Calculated properties

transition-state theory with Eckart tunneling on PW6B95-D3(BJ)//ωB97X-D3(BJ) run on gas-phase reaction Mo((CH3)3CN)2(N(CH3)2)2 + SiH3OH → Mo((CH3)3CNH)((CH3)3CN)(N(CH3)2)2(OSiH3), second reactant: a molecular model of a lone silanol, in its smallest model; surface modeled: silica (remark: not checked against measurements) finished: log₁₀ of the rate coefficient in cm³ molecule⁻¹ s⁻¹ at 100 °C in the high-pressure limit = -18.2, log₁₀ of the rate coefficient in cm³ molecule⁻¹ s⁻¹ at 200 °C in the high-pressure limit = -17.8, log₁₀ of the rate coefficient in cm³ molecule⁻¹ s⁻¹ at 300 °C in the high-pressure limit = -17.4, log₁₀ of the rate coefficient in cm³ molecule⁻¹ s⁻¹ at 400 °C in the high-pressure limit = -17.2
LDA run on (Zn, Sb) co-doped rutile TiO2 with 1 Zn and 2 Sb on Ti sites in 16 formula units, lowest arrangement found, stress-free, space group Fmm2, the ideal rutile cell's axes a ≤ b, single domain at 0 K and fixed strain (remark: the same calculation in r2SCAN+rVV10 missed its lab check; the rutile cell can't hold a distortion that may lower it; a very soft mode makes the permittivity uncertain along one axis; functionals disagree on whether it's polar; undoped rutile TiO2 comes out much too soft) finished: smallest principal value of the zero-frequency dielectric tensor = 463, intermediate principal value of the static permittivity tensor = 520, largest principal static dielectric constant = 940
transition-state theory on PBEsol run on single Bi adatom on one-layer WS2 (remark: the same calculation in r2SCAN+rVV10 missed its lab check on barriers; a closer site of lower spin may have been missed; the prefactor is assumed, and may be tenfold off; only a scale, as the barrier is under 3 kT) finished: adatom hop rate per path along the easy diffusion direction at 25 °C = 1.5e+12 s⁻¹, adatom hop rate per path along the easy diffusion direction at 100 °C = 2.5e+12 s⁻¹, adatom hop rate per path along the easy diffusion direction at 250 °C = 4.9e+12 s⁻¹, adatom hop rate per path along the easy diffusion direction at 400 °C = 7.5e+12 s⁻¹
LC-ωPBE-D3(BJ)/SMD//B3LYP-D4 run on Si–N bond cleavage by aqueous H2PO4⁻ in the silicon nitride cluster model Si(NH2)F2-N(SiH3)2, 3 further explicit waters, etchant at 1 mol/L, associative path (remark: this method missed its lab check; in ωB97M-V/SMD it lies below a neighboring minimum, so is no barrier from that side) finished: free energy of the H-transfer transition state TS4 relative to the isolated reactants at 25 °C = -43.9 kJ mol⁻¹
r2SCAN molecular dynamics run on initially bare Si(100), with buckled dimers (p(2×2)), then modified (added HBr: 5.1 per nm²), recoil ejection of SiH2 from the surface, kick along the outward normal to the group SiH2 as a whole, which has 2 Si-Si bonds to the surface and whose Si lies 2.05 Å below the highest atom, 1.18 nm² cell at 0 K (remark: not checked against measurements) finished: estimated outward kinetic energy of the ejected SiH2 after a recoil of 6.18 eV = 0.11 eV, estimated outward kinetic energy of the ejected SiH2 after a recoil of 7.53 eV = 1.78 eV
r²SCAN run on zinc-blende Si0.5Ge0.5, pair made of a missing Si atom and B replacing Si, an ordered alloy, net spin 1 μB at charge -2 and 0 μB at charge -3 (remark: the spin is unsure; the same atoms are lower as another defect; the pair isn't bound at some charges; one charge would lose its carrier to a band; such values missed their lab check) finished: photoluminescence linewidth at 0 K for recombination of a valence-band hole with the defect in charge state -3 = 0.05 eV
r2SCAN+rVV10 on rescaled PBEsol geometries run on cubic Cu (copper) (Fm-3m), Mg solute atom at the (111) surface, unreconstructed, with the A step (close-packed, with a square microfacet), on the vicinal (557) surface with terraces 12.4 Å wide, one Mg per 7.6 Å of step (remark: this method missed its lab check) finished: energetic preference for the best step site over the best terrace site (positive for accumulation at steps) = 0.21 eV, change in step energy per unit length on moving Mg from the terrace to the step = -28 meV/Å, log₁₀ of the step/terrace Boltzmann population ratio per site at 25 °C (lowest-energy site of each, dilute limit) = 3.6, log₁₀ of the step/terrace Boltzmann population ratio per site at 200 °C (lowest-energy site of each, dilute limit) = 2.3, log₁₀ of the step/terrace Boltzmann population ratio per site at 400 °C (lowest-energy site of each, dilute limit) = 1.6
HSE run on N on O's site with added F near the interface of amorphous SiO2 on amorphous InGaZnO4 (model 2), 3.5 Å into the amorphous InGaZnO4 from interface 1 (remark: one site in one model; includes a wider rearrangement of the stack; an unsure charge correction; not checked against measurements) finished: F binding energy at fixed charge state q = +5 (free-atom reference, positive = bound) = 1.11 eV, F binding energy at fixed charge state q = +4 (free-atom reference, positive = bound) = 4.27 eV, F binding energy at fixed charge state q = +3 (free-atom reference, positive = bound) = 4.19 eV, F binding energy with EF at midgap of a-InGaZnO4 (free-atom reference, positive = bound) = 2.79 eV